Within Boltzmann equation in PBEsol, calcium zirconate in R3c (temperature: 300) is found to have a directionally averaged lattice thermal conductivity κ<sub>l</sub> at 300 K from the phonon BTE with PBEsol force constants of 8.05 W m⁻¹ K⁻¹, a phonon thermal conductivity κ<sub>ph</sub> in the direction where it is lowest, from the Boltzmann equation with the PBEsol functional at 300 K of 7.82 W m⁻¹ K⁻¹, a ratio of κ<sub>ph</sub> in the most conductive direction to that in the least conductive (300 K, Boltzmann equation, PBEsol) of 1.04, an average fractional linewidth Γ/ω at T = 300 K from the phonon BTE with PBEsol force constants of 2.0 % and a fraction of lattice thermal conductivity due to wave-like tunneling at 300 K from the Boltzmann transport equation with PBEsol of 6 %. As measured, CaZrO3 (Pnma) has a thermal conductivity of 4.6 W/(m K) (commercial dielectric ceramic grade).

the aluminum rhodium oxide AlRhO<sub>3</sub> in P6<sub>3</sub>/mmc (temperature: 300, grain: 20) was studied in Boltzmann equation in PBEsol, where its directionally averaged lattice thermal conductivity κ<sub>l</sub> at 300 K from the phonon BTE with PBEsol force constants equals 100.72 W m⁻¹ K⁻¹ and its κ<sub>l</sub>,avg (300 K, grain size 20 nm, BTE/PBEsol) equals 19.14 W m⁻¹ K⁻¹.

SrGeS<sub>2</sub> in P2<sub>1</sub>/m (temperature: 300) was studied in Boltzmann equation in PBEsol, where its directionally averaged lattice thermal conductivity κ<sub>l</sub> at 300 K from the phonon BTE with PBEsol force constants equals 4.25 W m⁻¹ K⁻¹.

LaPdSb in F-43m (temperature: 300) was studied in Boltzmann equation in PBEsol, where its directionally averaged lattice thermal conductivity κ<sub>l</sub> at 300 K from the phonon BTE with PBEsol force constants equals 2.39 W m⁻¹ K⁻¹, its phonon thermal conductivity κ<sub>ph</sub> in the direction where it is lowest, from the Boltzmann equation with the PBEsol functional at 300 K equals 2.39 W m⁻¹ K⁻¹, its ratio of κ<sub>ph</sub> in the most conductive direction to that in the least conductive (300 K, Boltzmann equation, PBEsol) equals 1.00, its average fractional linewidth Γ/ω at T = 300 K from the phonon BTE with PBEsol force constants equals 1.9 % and its fraction of lattice thermal conductivity due to wave-like tunneling at 300 K from the Boltzmann transport equation with PBEsol equals 3 %.